First-principles data

HSE06 on r2SCAN+rVV10 geometries predicts that Ruddlesden-Popper Sr3Ti2O7 ((001) film clamped to the lattice of SrMoO3, space group Fmm2) (remark: not checked against measurements; functionals give different space groups) has a calculated band gap of 3.5 eV.